First-principles data

Q: What does HSE06 hybrid DFT give for Al at the Mg position (site 1 of 5) in Mg₅Zn₃O₈ (magnesium zinc oxide) [P3m1] (sublattice concentration 1/15)?
A: The computed maximum gap around the Fermi energy is 2.978 eV and the computed gap between the highest occupied and lowest unoccupied levels is 0.000 eV.

Q: What does r2SCAN meta-GGA give for Cu3NbSe3Te [R3m]?
A: The unit cell dimension a is 8.192 Å and the length of lattice vector c is 9.769 Å.

Task: estimate the DFT-LDA result for Na at the Mg position (site 2 of 2) in magnesium orthovanadate (Mg₃V₂O₈) [Cmce] (sublattice concentration 1/6) (remark: doubtful: it includes the strain energy of another functional's geometry).
Answer: substitutional energy 4.15 eV

Task: estimate the HSE12 result for the (010) surface plane of Sc₂Zr₂O₇ (scandium zirconium oxide) [C2/m] (slab thickness = 8.9 Å) (remark: doubtful: it includes the strain energy of another functional's geometry).
Answer: γ_surf 1.10 J m⁻²